Simulation summary

Sr4MoVO8 (space group No. 65), neutral Vac_Sr (site 2 of 2), 28-site supercell, all Δμ = 0 relative to the elemental phases by optPBE-vdW (remark: doubtful: it includes the strain energy of another functional's geometry) -> formation energy 3.9 eV
MgHfBi (space group P4/nmm), (100) surface, 8.7 Å film by HSE06 hybrid DFT (remark: doubtful: it includes the strain energy of another functional's geometry) -> surface energy 1.1 J/m2
ordered PtS0.25SeTe0.75 (space group No. 1), P_Se (site 4 of 4), substitution level 1/8 by rev-vdW-DF2 (remark: doubtful: the average over energy may be far from the value at the Fermi level itself, and can even change the other way) -> density of states within about 0.4 eV of the Fermi level 0.323 states/eV per atom
(100)-oriented LiAgSO4 surface (space group No. 82), t_film = 12.7 Å by MACE-MPA-0 (machine-learned potential) -> surface energy 0.3 J/m2
(101)-oriented TiNiSi2 surface (space group No. 129), t_film = 9.8 Å by DFT (PBEsol) -> surface energy 2.3 J/m2
(110)-oriented Mg3AuZn2 surface (space group No. 123), t_film = 4.7 Å by HSE06 hybrid DFT (remark: doubtful) -> density of states within about 0.2 eV of the Fermi level 0.253 states/eV per atom
PtCoNi2Si2 (space group No. 99) by vdW-DF2 -> density of states within about 0.4 eV of the Fermi level 0.811 states/eV per atom
NiSeS (space group P213) by MVS -> density of states within about 0.4 eV of the Fermi level 0.727 states/eV per atom
RhNi5In3Sn3 (space group Pmm2), Ga substituting for Sn (next to 3 In, 4 Ni and 2 Rh), 1 in 6 by r2SCAN meta-GGA -> density of states within about 0.4 eV of the Fermi level 0.455 states/eV per atom
Zn3Ta2O8 (space group No. 15), Co_Ta, substitution level 1/4 by HSE06 hybrid DFT -> theoretical gap between filled and empty levels 2.098 eV, net spin moment of the cell 2 μB, largest spin moment on one atom 0.977 μB
Sr2AgCuAs2 (space group No. 187), Bi_As (next to 3 Ag), substitution level 1/24 by r2SCAN meta-GGA -> lattice constant a 4.424 Å, lattice constant c 8.477 Å, mean distance from the doped site to its 3 nearest neighbours 2.724 Å, change in volume per atom 1.004 %
Ca2Pd3Sb2 (space group C2/m) by r2SCAN meta-GGA -> density of states within about 0.2 eV of the Fermi level 0.402 states/eV per atom